Simulation summary

| formula | space group | method | result |
|---|---|---|---|
| magnesium orthogermanate | Imma | r²SCAN | formation energy from the elements -2.52 eV per atom |
| calcium pyrovanadate | Ima2 | DD-r2SCANH | offset of the lowest direct gap above the band gap computed with DD-r²SCANH 0.21 eV |
| 2H-Ge0.5Si0.5 | - | r2SCAN+rVV10 | B0 86 GPa |
| Mg9Y | P-6m2 | r²SCAN | V/N 23.8 A^3/atom |